First-principles data

Within r2SCAN+rVV10, Bi₂SbS₄I (space group C2/m) is found to have a hole density of states mass of 0.62 m_e, an effective density of valence states at 300 K of 1.2e+19 per cm³ and a distance to the next valence band of 0.58 eV. Within r²SCAN, Gd3Ag2Al7 (space group R-3m) is found to have a shear modulus of 61.7 GPa, a Young's modulus of 150 GPa, a Poisson ratio of 0.22, a density of 6.19 g/cm³, a hydrostatic bulk modulus of 89.2 GPa and a universal anisotropy index of 0.03. Within r²SCAN, lead metastannate (space group Fd3̄m) is found to have a wavelength (dip in reflectance) of 740 nm and a reflectance (dip in reflectance) of 13 %. USeF (space group P-6m2) was studied in r²SCAN, where its magnetic moment equals 1.00 μB/atom. LiCoSO₅H (space group P2₁/c) was studied in r2SCAN+U, where its hole mass (along c) equals 4.2 m_e and its hole mass (along b) equals 6.2 m_e. Tl₂ZnSnS₄ (thallium zinc tin sulfide) (space group I4̄2m) was studied in r2SCAN+rVV10, where its formation energy equals -0.60 eV/atom. Cs2VOF4·H2O (space group C2/c) was studied in r2SCAN+U shifted to the HSE06 gap, where its refractive index at long wavelengths equals 1.57, its electronic permittivity equals 2.46, its refractive index at 589 nm equals 1.58, its birefringence at long wavelengths equals 0.122, its birefringence at 589 nm equals 0.131 and its Abbe number equals 62. GdAg₂FeO₄ (gadolinium silver iron oxide) (space group P3̄m1) was studied in r2SCAN+U, where its magnetic moment equals 0.00 μB/atom. Na₂MnCrTe₄ (sodium manganese chromium telluride) (space group P2/m) was studied in r2SCAN+rVV10, where its volume equals 26.3 Å³/atom. the Sr-Cu-Au compound Sr₂Cu₅Au₁₂ (space group R3̄m) was studied in r²SCAN, where its absorption of a small sphere in water (400 to 700 nm) equals 27 μm²/μm³ and its absorption of a small sphere in water (700 to 1350 nm) equals 3.4 μm²/μm³. Within r²SCAN, SnTlAsF₆ (space group P3) is found to have a r2SCAN gap without the coupling of 3.59 eV. the Ag-Ga-Al compound Ag₄GaAl₇ (space group P3̄m1) was studied in r²SCAN, where its mean Bader basin volume (Ag) equals 20.2 Å³, its mean Bader basin volume (Ga) equals 19.7 Å³ and its mean Bader basin volume (Al) equals 13.8 Å³. Within r²SCAN, Zr₂V₄Zn₃N₃ (zirconium vanadium zinc nitride) (space group C2/c) is found to have a volume of 12.5 Å³/atom. Within r2SCAN+rVV10 shifted to the HSE06 gap, Tl₃TbEr₂Se₆ (thallium terbium erbium selenide) (space group C2/m) is found to have a refractive index at long wavelengths of 2.74, an electronic permittivity of 7.50, a refractive index at 589 nm of 2.99, a birefringence at long wavelengths of 0.102, a birefringence at 589 nm of 0.132 and an onset of direct absorption at 1 per μm of 2.91 eV. Within r²SCAN, the La-Ni-In compound LaNi₂In₅ (space group Immm) is found to have a width of hyperbolic range of 0.00 eV and a mean interband ε2 from 800 to 2500 nm of 33. CsLiCeCl₅ (cesium lithium cerium chloride) (space group C2/c) was studied in r2SCAN+U shifted to the HSE06 gap, where its onset of direct absorption at 1 per μm equals 6.20 eV, its calculated onset above band gap equals 1.38 eV, its onset of direct absorption at 10 per μm equals 7.80 eV, its direct absorption at 589 nm equals 0.00 per μm and its efficiency of an ideal solar cell 0.5 μm thick by direct absorption equals 0.0 %.